{"compound": "Ra2ZrO4", "space_group": "I4/mmm", "system": "(001) surface, 13.8 Å film", "method": "r²SCAN+rVV10", "calculated energy band gap [eV]": 2.96}